We ran r2SCAN+U on monoclinic NiSi<sub>2</sub>O<sub>5</sub> (P2/c) and found that its total magnetic moment per atom is 0.00 μB/atom.
When Ag2IrGa (P4/nmm) is calculated with r2SCAN, the total magnetic moment per atom is 0.00 μB/atom.
When AgCu2SbO4 (Amm2) is calculated with r2SCAN+rVV10, the total magnetic moment per atom is 0.00 μB/atom.
When trigonal InRuO<sub>3</sub> (P31c) is calculated with r2SCAN+rVV10, the total magnetic moment per atom is 0.00 μB/atom.
When tetragonal Mg<sub>2</sub>Co<sub>2</sub>H (P4/mmm) is calculated with r2SCAN, the total magnetic moment per atom is 0.00 μB/atom.
When triclinic NiSc<sub>2</sub>O<sub>4</sub> (P-1) is calculated with r2SCAN+U, the total magnetic moment per atom is 0.03 μB/atom.
We ran r2SCAN on tetragonal Ti<sub>9</sub>Co<sub>8</sub>Sn<sub>3</sub>C<sub>6</sub> (P4/mmm) (remark: the magnetic order is undecided) and found that its total magnetic moment per atom is 0.00 μB/atom.
When rhombohedral Ru<sub>3</sub>B (R-3c) is calculated with r2SCAN, the total magnetic moment per atom is 0.00 μB/atom.
We ran HSE06 on K5Ag4TbCu4F32 (P4) (remark: 4f moments left out) and found that its total magnetic moment per atom is 0.00 μB/atom.
We ran r2SCAN on Ni2CrS4 (Imma) and found that its total magnetic moment per atom is 0.30 μB/atom.
We ran r2SCAN on orthorhombic CoAlB (Cmcm) and found that its total magnetic moment per atom is 0.00 μB/atom.
We ran r2SCAN on trigonal ZnGeC (P-3) and found that its total magnetic moment per atom is 0.00 μB/atom.
When tetragonal BaFe<sub>2</sub>Se<sub>4</sub> (I422) is calculated with r2SCAN, the total magnetic moment per atom is 0.00 μB/atom.
When orthorhombic RbB<sub>4</sub>CN<sub>3</sub> (Amm2) is calculated with r2SCAN+rVV10, the total magnetic moment per atom is 0.00 μB/atom.
We ran r2SCAN on orthorhombic GeSeS<sub>2</sub> (P2<sub>1</sub>2<sub>1</sub>2<sub>1</sub>) and found that its total magnetic moment per atom is 0.00 μB/atom.
We ran r2SCAN on monoclinic Ba<sub>3</sub>La<sub>2</sub>Sb<sub>4</sub> (P2<sub>1</sub>/c) and found that its total magnetic moment per atom is 0.00 μB/atom.
We ran r2SCAN+rVV10 on orthorhombic MgNb<sub>2</sub>RuSe<sub>6</sub> (Pmn2<sub>1</sub>) and found that its total magnetic moment per atom is 0.00 μB/atom.
We ran rev-vdW-DF2 on monoclinic K<sub>2</sub>BaTiS<sub>5</sub> (P2<sub>1</sub>) and found that its total magnetic moment per atom is 0.00 μB/atom.
When CuIn3Te5 (Cc) is calculated with r2SCAN+rVV10, the total magnetic moment per atom is 0.00 μB/atom.
When monoclinic K<sub>2</sub>Ag<sub>4</sub>Te<sub>2</sub>Se (C2/m) is calculated with r2SCAN+rVV10, the total magnetic moment per atom is 0.00 μB/atom.
When trigonal CaZnHf<sub>2</sub>N<sub>4</sub> (P-3m1) is calculated with r2SCAN, the total magnetic moment per atom is 0.00 μB/atom.
We ran r2SCAN on rhombohedral ZrBe<sub>3</sub> (R-3m) and found that its total magnetic moment per atom is 0.20 μB/atom.
When cubic Sc<sub>5</sub>Co<sub>8</sub>Sn<sub>3</sub> (Pm-3m) is calculated with r2SCAN, the total magnetic moment per atom is 0.00 μB/atom.
We ran r2SCAN on orthorhombic CoP (Pnma) and found that its total magnetic moment per atom is 0.14 μB/atom.
We ran r2SCAN on Tl3LuCd4Zn6Mn2Sc2S18 (P-3m1) and found that its total magnetic moment per atom is 0.00 μB/atom.
When CoN (F-43m) is calculated with r2SCAN, the total magnetic moment per atom is 0.00 μB/atom.
When monoclinic Nb<sub>10</sub>V<sub>7</sub>Ge<sub>3</sub> (C2/m) is calculated with r2SCAN, the total magnetic moment per atom is 0.00 μB/atom.
When magnetoplumbite-type SrAl<sub>12</sub>O<sub>19</sub> is calculated with r2SCAN, the total magnetic moment per atom is 0.00 μB/atom.
When ScSiBi4 (Cmcm) is calculated with r2SCAN+rVV10, the total magnetic moment per atom is 0.00 μB/atom.
When rhombohedral PaSc<sub>3</sub>OsPt<sub>3</sub>Sb<sub>4</sub> (R3m) is calculated with r2SCAN, the total magnetic moment per atom is 0.00 μB/atom.
When LaAg3Sb2 (I4/mmm) is calculated with r2SCAN+rVV10, the total magnetic moment per atom is 0.00 μB/atom.
When tetragonal ZnScInSe<sub>4</sub> (I4/mcm) is calculated with r2SCAN+rVV10, the total magnetic moment per atom is 0.00 μB/atom.